Computed values

We ran RPBE on Ge substituting for Rh at the Σ5 (310)[001] symmetric tilt grain boundary in CsCl-type RhAl (one solute atom per 0.84 nm²) (remark: not checked against measurements) and found that its Δ(2γ_int) per solute atom in the Rice-Wang model, solute at its most stable site on either fracture surface (negative = embrittling) is -2.00 eV. When S segregated at the Σ5 (210)[001] symmetric tilt grain boundary in bcc W (1 solute atom per 0.90 nm²) is calculated with r2SCAN meta-GGA (remark: only its sign was checked against measurements), the Δ(2γ_int) per solute atom in the Rice-Wang model, solute at its most stable site on either fracture surface (negative = embrittling) is -2.65 eV and the solute-induced change in work of separation, with the solute at its most stable site on either fracture surface is -0.47 J/m2. We ran r2SCAN meta-GGA on Cr at the Σ17 (530)[001] symmetric tilt grain boundary in bcc Mo (one solute atom per 0.87 nm²) (remark: only its sign was checked against measurements) and found that its Δ(2γ_int) per solute atom in the Rice-Wang model, solute at its most stable site on either fracture surface (negative = embrittling) is -0.46 eV and its solute-induced change in work of separation, with the solute at its most stable site on either fracture surface is -0.08 J/m2. We ran DFT (PBEsol) on Si segregated at the Σ9 (114)[1-10] symmetric tilt grain boundary in fcc Cu (1 solute atom per 1.08 nm²) (remark: only its sign in r2SCAN was checked against measurements) and found that its Rice-Wang ΔW<sub>sep</sub> per solute, no solute migration to a better surface site after cleavage (< 0 embrittling) is -0.16 eV. When interfacial Au at coincident Mo(110)/TiN(001) (area per solute 0.84 nm², supercell with 12:10 surface cells, rotation angle 26.2°, in-plane strains in TiN of -1.9% and -4.1%) is calculated with RPBE (remark: the same calculation in r2SCAN missed its lab check; an idealized interface, with no sites tried inside the TiN; the fracture surfaces are metastable), the solute-induced change in the work of separation per solute atom in the Rice-Wang model, solute on the TiN side after fracture (negative = embrittling) is 0.30 eV. When Sb segregated at the Σ7 (21-30)[0001] symmetric tilt grain boundary in hcp Ru (1 solute atom per 0.61 nm²) is calculated with RPBE (remark: only its sign in r2SCAN was checked against measurements; the host has moments that may be an artifact), the Δ(2γ_int) per solute atom in the Rice-Wang model, solute at its most stable site on either fracture surface (negative = embrittling) is -1.85 eV. When the C54 TiSi<sub>2</sub>(001)/bcc Ta(110) coincidence interface with C at a substitutional Si site (one solute atom every 1.18 nm², tantalum strained 1.6% and 0.2% to fit a 6:15 ratio of surface cells at 10.7° rotation, in the setting with a shortest and c longest) is calculated with RPBE (remark: the same calculation in r2SCAN missed its lab check; an idealized interface, with no sites tried inside the Ta; a lower, rearranged form isn't counted; the conductor would break within itself first), the solute-induced change in the work of separation per solute atom in the Rice-Wang model, solute on the TiSi<sub>2</sub> side after fracture (negative = embrittling) is -0.71 eV.